First-principles data

r2SCAN+rVV10 predicts that tetrakis(dimethylamido)zirconium adsorbed on a full inhibitor layer of acetic acid (bound by AcOH → C2H3O2* + ½ H2; 6.7 per nm²), less one molecule per cell, on pristine Cu(111) (1.48 nm² supercell) (remark: not checked against measurements) has an adsorption energy of the intact molecule, negative when bound of -0.91 eV.
optB88-vdW//r2SCAN+rVV10 gives MoO2Cl2 adsorbed on a full inhibitor layer of ethanol (bound by EtOH + OH* → C2H5O* + H2O; 3.4 per nm²), less one molecule per cell, on amorphous WO3, OH coverage 4.1 nm⁻² (native WOx model) (1.46 nm² supercell) (remark: not checked against measurements; one patch of a glass that a learned potential made) an adsorption energy of the intact molecule, negative when bound of -0.77 eV.
optB88-vdW//r2SCAN+rVV10 gives WF6 adsorbed on amorphous Al2O3 with 7.2 OH/nm² (1.11 nm² supercell) (remark: not checked against measurements; includes a surface proton's move; one patch of a glass that a learned potential made; the slab has a lower form) an adsorption energy of the intact molecule, negative when bound of -1.66 eV.
optB88-vdW//r2SCAN+rVV10 gives bis(ethylcyclopentadienyl)ruthenium adsorbed on a full inhibitor layer of bis(dimethylamino)dimethylsilane (bound by SiMe2(NMe2)2 + H* → SiC4H12N* + C2H7N; 2.1 per nm²), less one molecule per cell, on amorphous SiO2 with 4.1 OH per nm² (1.45 nm² cell) (remark: not checked against measurements; one patch of a glass that a learned potential made; the reference layer relaxed to a lower form; the slab has a lower form) an adsorption energy of the intact molecule, negative when bound of -1.30 eV.
ωB97M-V//r2SCAN+rVV10 predicts that tricarbonyl(trimethylenemethane)ruthenium adsorbed on a full inhibitor layer of bis(dimethylamino)dimethylsilane (bound by SiMe2(NMe2)2 + H* → SiC4H12N* + C2H7N; 2.0 per nm²), less one molecule per cell, on amorphous TiO2 with 4.1 OH per nm² (1.46 nm² cell) (remark: not checked against measurements; one patch of a glass that a learned potential made) has an adsorption energy of the intact molecule, negative when bound of -0.87 eV.
r2SCAN+rVV10 predicts that MoF6 adsorbed on bare C54-TiSi2(001) (1.57 nm² cell) (remark: not checked against measurements; a lower, reacted state exists; includes a rearrangement of the surface; the adsorbed molecule has a nearly broken bond; the slab has a lower form) has an adsorption energy of the intact molecule, negative when bound of -4.51 eV.
r2SCAN+rVV10 gives (1-ethyl-1,4-cyclohexadiene)(ethylbenzene)ruthenium adsorbed on amorphous Ta2O5 with 4.7 OH/nm² (1.27 nm² supercell) (remark: not checked against measurements; one patch of a glass that a learned potential made; the slab has a lower form) an adsorption energy of the intact molecule, negative when bound of -1.47 eV.
r2SCAN+rVV10 gives bis(cyclopentadienyl)ruthenium adsorbed on a full inhibitor layer of butylphosphonic acid (bound by BuPO3H2 → PC4H10O3* + ½ H2; 5.6 per nm²) on bare TiN(100) (1.78 nm² cell) (remark: not checked against measurements; its electronic state is in doubt) an adsorption energy of the intact molecule, negative when bound of -0.45 eV.
HSE06-D3(BJ)//r2SCAN+rVV10 predicts that H2O adsorbed on a full inhibitor layer of trichloro(propyl)silane (bound by Si(nPr)Cl3 + H* → SiC3H7Cl2* + HCl; 2.6 per nm²) on amorphous Si3N4 with 4.3 NH2 and 4.3 NH per nm² (1.16 nm² cell) (remark: r2SCAN+rVV10 missed its lab check on layers' densities and losses; one patch of a glass that a learned potential made; the slab has a lower form) has an adsorption energy of the intact molecule, negative when bound of -0.31 eV.
optB88-vdW//r2SCAN+rVV10 gives bis(diethylamino)silane adsorbed on a full inhibitor layer of butanethiol (bound by BuSH → C4H9S* + ½ H2; 5.9 per nm²), less one molecule per cell, on pristine Mo(110) (1.54 nm² supercell) (remark: not checked against measurements) an adsorption energy of the intact molecule, negative when bound of -0.77 eV.
optB88-vdW//r2SCAN+rVV10 predicts that (benzene)(1,3-cyclohexadiene)ruthenium adsorbed on amorphous HfO2 with 6.7 OH per nm² (1.19 nm² cell) (remark: not checked against measurements; one patch of a glass that a learned potential made) has an adsorption energy of the intact molecule, negative when bound of -1.34 eV.
RPBE//r2SCAN+rVV10 gives C6H6 adsorbed on bare W(110) (1.13 nm² cell) (remark: not checked against measurements) an adsorption energy of the intact molecule, negative when bound of -0.93 eV.
r2SCAN+rVV10 gives tetrakis(dimethylamido)hafnium adsorbed on a full inhibitor layer of aniline (bound by aniline → C6H6N* + ½ H2; 1.9 per nm²) on pristine Ru(0001) (1.57 nm² supercell) (remark: not checked against measurements) an adsorption energy of the intact molecule, negative when bound of -1.15 eV.